Calculations on SnSiO4 (C2, no. 5) (uniaxial ε_[010] = +1.6%, ε⊥ = 0) with PBEsol yield a mean NN distance of 1.701 angstrom, a shortest Sn–neighbor distance in the first coordination shell of 1.919 angstrom and a distance from tin to the furthest atom in its first coordination sphere of 1.944 angstrom.
With PBEsol, we obtain for TiRu (Pm-3m) (on the lattice of HfRu) a mean NN distance of 2.777 angstrom and a ⟨d⟩ from the Ti site to its 8 NNs of 2.777 angstrom.
Calculations on NiS (R3m, no. 160) (lattice parameters set to NiSe values) with PBEsol yield a mean NN distance of 2.287 angstrom and a ⟨d⟩ from the S site to its 5 NNs of 2.375 angstrom.
With PBEsol, we obtain for CaMg2Sb2 (P-3m1) (+1.5% biaxial strain in the (0001) plane, other dimensions held) a mean NN distance of 2.953 angstrom, a shortest Mg–neighbor distance in the first coordination shell of 2.875 angstrom and a distance from magnesium to the furthest atom in its first coordination sphere of 2.920 angstrom.
With PBEsol, we obtain for ZrCu (Cm, no. 8) ((010) in-plane biaxial strain of +2%, no out-of-plane cell relaxation) a mean NN distance of 2.640 angstrom, a shortest Zr–neighbor distance in the first coordination shell of 2.725 angstrom and a distance from zirconium to the furthest atom in its first coordination sphere of 3.408 angstrom.
With PBE, we obtain for zinc-blende CuCl (F-43m) (+4.5% uniaxial strain along [110], other dimensions held) a mean NN distance of 2.379 angstrom, a shortest Cl–neighbor distance in the first coordination shell of 2.379 angstrom and a distance from chlorine to the furthest atom in its first coordination sphere of 2.394 angstrom.
Calculations on Ni3PtGe4 (Pm, no. 6) (lattice parameters set to PtNi3Si4 values) with PBEsol yield a mean NN distance of 2.306 angstrom and a mean first-shell distance at the Ge site of 2.453 angstrom.
Calculations on Ge5Si9 (Imm2, no. 44) ([100]–[001] shear strain: +2.25%) with PBEsol yield a mean NN distance of 2.371 angstrom, a shortest Ge–neighbor distance in the first coordination shell of 2.385 angstrom and a distance from germanium to the furthest atom in its first coordination sphere of 2.442 angstrom.
Calculations on AlGaLi2O4 (C2/m, no. 12) ((001) in-plane biaxial strain of +2%, no out-of-plane cell relaxation) with PBE yield a mean NN distance of 2.004 angstrom, a shortest Al–neighbor distance in the first coordination shell of 1.941 angstrom and a distance from aluminum to the furthest atom in its first coordination sphere of 1.975 angstrom.
With r2SCAN, we obtain for SnAl2BaO6 (I-42m, no. 121) (lattice parameters set to SrAl2SnO6 values) a mean NN distance of 1.984 angstrom and a ⟨d⟩ from the Ba site to its 20 NNs of 2.892 angstrom.
Calculations on PdCoTe4 (P2/m, no. 10) ((001) in-plane biaxial strain of -2.4%, no out-of-plane cell relaxation) with LDA yield a mean NN distance of 2.514 angstrom, a shortest Co–neighbor distance in the first coordination shell of 2.488 angstrom and a distance from cobalt to the furthest atom in its first coordination sphere of 2.494 angstrom.
With PBEsol, we obtain for Pd3Mg2O8 (P6_3mc, no. 186) (lattice parameters set to Mg2Ni3O8 values) a mean NN distance of 1.903 angstrom and a ⟨d⟩ from the Pd site to its 6 NNs of 1.948 angstrom.
Calculations on Os2Ti (P6_3/mmc, no. 194) (lattice parameters set to ZrOs2 values) with r2SCAN yield a mean NN distance of 2.693 angstrom and a ⟨d⟩ from the Ti site to its 16 NNs of 3.089 angstrom.
Calculations on a sheet of InGaO2 with PBE yield a mean NN distance of 2.051 angstrom, a thickness d from the bottommost to the topmost atom of 4.242 angstrom, a lattice parameter a of 3.280 angstrom and a ⟨d⟩ from the O site to its 3 NNs of 2.051 angstrom.
Calculations on Ga7N2P5 (R3m, no. 160) ((0001) in-plane biaxial strain of +1.5%, no out-of-plane cell relaxation) with PBEsol yield a mean NN distance of 2.202 angstrom, a shortest Ga–neighbor distance in the first coordination shell of 1.936 angstrom and a distance from gallium to the furthest atom in its first coordination sphere of 2.360 angstrom.
With PBEsol, we obtain for ZrPbO3 (Amm2, no. 38) (uniaxial ε_[010] = +1.5%, ε⊥ = 0) a mean NN distance of 2.101 angstrom, a shortest Pb–neighbor distance in the first coordination shell of 2.347 angstrom and a distance from lead to the furthest atom in its first coordination sphere of 2.649 angstrom.
Calculations on Ga2Cr3V3 (Pmm2, no. 25) ([001]–[010] shear strain: +3.38%) with PBE yield a mean NN distance of 2.375 angstrom, a shortest Cr–neighbor distance in the first coordination shell of 2.240 angstrom and a distance from chromium to the furthest atom in its first coordination sphere of 2.933 angstrom.
With PBEsol, we obtain for NiAs-type CrTe (P63/mmc) (+2.4% biaxial strain in the (11-20) plane, other dimensions held) a mean NN distance of 2.796 angstrom, a shortest Cr–neighbor distance in the first coordination shell of 2.796 angstrom and a distance from chromium to the furthest atom in its first coordination sphere of 3.035 angstrom.
With PBEsol, we obtain for Nb2ZnCdSe7 (C2, no. 5) (lattice parameters set to CdZnNb2S7 values) a mean NN distance of 2.397 angstrom and a mean first-shell distance at the Se site of 2.475 angstrom.
Calculations on a 2D sheet of Ga2TeSe (+1% in-plane biaxial strain) with PBEsol yield a mean NN distance of 2.510 angstrom, a thickness d from the bottommost to the topmost atom of 4.855 angstrom, a shortest Se–neighbor distance in the first coordination shell of 2.526 angstrom and a distance from selenium to the furthest atom in its first coordination sphere of 2.526 angstrom.
Calculations on a sheet of InGaSe2 (+1.5% biaxial strain in its plane) with PBEsol yield a mean NN distance of 2.567 angstrom, a thickness d from the bottommost to the topmost atom of 5.038 angstrom, a shortest Se–neighbor distance in the first coordination shell of 2.522 angstrom and a distance from selenium to the furthest atom in its first coordination sphere of 2.620 angstrom.
Calculations on a 2D sheet of Al3Se2S with PBE yield a mean NN distance of 2.399 angstrom, a thickness d from the bottommost to the topmost atom of 5.022 angstrom, a lattice parameter a of 3.712 angstrom, a b-axis lattice constant of 19.25 angstrom and a ⟨d⟩ from the Al site to its 4 NNs of 2.465 angstrom.
Calculations on InGa5N6 (P3m1, no. 156) ((0001) in-plane biaxial strain of +1%, no out-of-plane cell relaxation) with r2SCAN yield a mean NN distance of 1.966 angstrom, a shortest N–neighbor distance in the first coordination shell of 1.932 angstrom and a distance from nitrogen to the furthest atom in its first coordination sphere of 2.189 angstrom.
Calculations on MgHf2O5 (Cmcm) (on the lattice of MgTi2O5) with PBE yield a mean NN distance of 1.934 angstrom and a ⟨d⟩ from the Hf site to its 6 NNs of 2.027 angstrom.
With PBE, we obtain for a sheet of InSbTe3 (+2% uniaxial strain along a shortest lattice vector) a mean NN distance of 2.927 angstrom, a thickness d from the bottommost to the topmost atom of 7.133 angstrom, a shortest In–neighbor distance in the first coordination shell of 2.886 angstrom, a distance from indium to the furthest atom in its first coordination sphere of 3.365 angstrom and an in-plane transverse strain of -0.698 %.
With PBEsol, we obtain for PdPt3GeSi3 (Pm, no. 6) ((100) in-plane biaxial strain of +4.5%, no out-of-plane cell relaxation) a mean NN distance of 2.457 angstrom, a shortest Pd–neighbor distance in the first coordination shell of 2.457 angstrom and a distance from palladium to the furthest atom in its first coordination sphere of 3.161 angstrom.
With PBEsol, we obtain for a 2D sheet of TiZrTe4 (+3% in-plane biaxial strain) a mean NN distance of 2.800 angstrom, a thickness d from the bottommost to the topmost atom of 3.505 angstrom, a shortest Te–neighbor distance in the first coordination shell of 2.781 angstrom and a distance from tellurium to the furthest atom in its first coordination sphere of 2.876 angstrom.
With LDA, we obtain for Al2B3N2P3 (Cm) (+3% uniaxial strain along [010], other dimensions held) a mean NN distance of 1.774 angstrom, a shortest N–neighbor distance in the first coordination shell of 1.497 angstrom and a distance from nitrogen to the furthest atom in its first coordination sphere of 1.922 angstrom.
With PBEsol, we obtain for AlGa2GdO6 (R3, no. 146) (uniaxial ε_[0001] = +1.5%, ε⊥ = 0) a mean NN distance of 1.952 angstrom, a shortest Gd–neighbor distance in the first coordination shell of 2.208 angstrom and a distance from gadolinium to the furthest atom in its first coordination sphere of 2.471 angstrom.
With PBEsol, we obtain for MgCdCu2O4 (Pm) (+2.4% shear strain between [010] and [100]) a mean NN distance of 1.968 angstrom, a shortest Mg–neighbor distance in the first coordination shell of 1.973 angstrom and a distance from magnesium to the furthest atom in its first coordination sphere of 1.995 angstrom.
With PBE, we obtain for Rb2PtS2 (Immm) (+3% biaxial strain in the (001) plane, other dimensions held) a mean NN distance of 2.831 angstrom, a shortest S–neighbor distance in the first coordination shell of 2.426 angstrom and a distance from sulfur to the furthest atom in its first coordination sphere of 2.426 angstrom.
With PBE, we obtain for LaYSi2O7 (C2, no. 5) (lattice parameters set to YLuSi2O7 values) a mean NN distance of 1.737 angstrom and a ⟨d⟩ from the La site to its 6 NNs of 2.377 angstrom.